First-principles data

Within r2SCAN, Ti<sub>3</sub>InB in Pm-3m is found to have an elastic shear modulus of 101 GPa and a Young's modulus of elasticity of 241 GPa.
Mn<sub>4</sub>Fe<sub>2</sub>Ga<sub>3</sub> in I4/mmm was studied in r2SCAN, where its elastic shear modulus equals 44 GPa and its Young's modulus of elasticity equals 115 GPa.
Ti<sub>4</sub>ZnBi<sub>2</sub> in I4/mcm was studied in r2SCAN+rVV10, where its elastic shear modulus equals 51 GPa and its Young's modulus of elasticity equals 128 GPa.
Within r2SCAN, CaV<sub>2</sub>O<sub>6</sub> in Pbcn is found to have an elastic shear modulus of 54 GPa and a Young's modulus of elasticity of 139 GPa.
Within r2SCAN, Ru<sub>2</sub>MnAl in Fm-3m is found to have an elastic shear modulus of 141 GPa and a Young's modulus of elasticity of 348 GPa.
Within r2SCAN, Y<sub>2</sub>GaTe in Cmcm is found to have an elastic shear modulus of 42 GPa and a Young's modulus of elasticity of 105 GPa.
Within r2SCAN+U, triclinic perovskite BiNiO<sub>3</sub> is found to have an elastic shear modulus of 66 GPa and a Young's modulus of elasticity of 170 GPa.
La<sub>5</sub>B<sub>2</sub>N<sub>6</sub> in C2/m was studied in r2SCAN+rVV10, where its elastic shear modulus equals 74 GPa and its Young's modulus of elasticity equals 190 GPa.
YNiSi in P4/nmm was studied in r2SCAN, where its elastic shear modulus equals 54 GPa and its Young's modulus of elasticity equals 137 GPa.
Within r2SCAN, BaCu<sub>2</sub>S<sub>2</sub> in I4<sub>1</sub>/amd is found to have an elastic shear modulus of 12 GPa and a Young's modulus of elasticity of 34 GPa.
Within r2SCAN, MoAl3 in Immm is found to have an elastic shear modulus of 97 GPa and a Young's modulus of elasticity of 239 GPa.
Sc<sub>4</sub>Ni<sub>2</sub>In<sub>5</sub> in P2/m was studied in r2SCAN, where its elastic shear modulus equals 44 GPa and its Young's modulus of elasticity equals 112 GPa.
VMoB<sub>2</sub> in Amm2 was studied in r2SCAN, where its elastic shear modulus equals 224 GPa and its Young's modulus of elasticity equals 542 GPa.
In experiments on BaSnO3 (Pm-3m), the shear modulus is 99.9 GPa (ceramic, 298 K, 95% dense) and the Young's modulus is 244 GPa (cubic, ceramic, 298 K, about 95% dense). cubic BaSnO<sub>3</sub> was studied in r2SCAN, where its elastic shear modulus equals 103 GPa and its Young's modulus of elasticity equals 253 GPa.
VBO<sub>4</sub> in I-4 was studied in r2SCAN+rVV10, where its elastic shear modulus equals 26 GPa and its Young's modulus of elasticity equals 55 GPa.
Within r2SCAN, Cd4TeSeS2 in I-42m is found to have an elastic shear modulus of 16 GPa and a Young's modulus of elasticity of 42 GPa.